We ran r2SCAN+rVV10 on an N atom (in a molecule with no bond to the surface; bonded to H and 2 C; donating an H bond to O) of intact adsorbed imidazole on α-cristobalite SiO2(101) slab with single (Q3) silanols at a coverage of 4.9 nm⁻² (coverage 0.61 per nm²) and found that its bond length d(N-H) is 1.02 Å, its min. N-C bond distance is 1.35 Å, its largest bond length d(N–C) is 1.37 Å, its d(H···O) of the donated H-bond is 1.95 Å and its z coordinate relative to the highest non-hydrogen atom of the slab without adsorbate is 1.5 Å.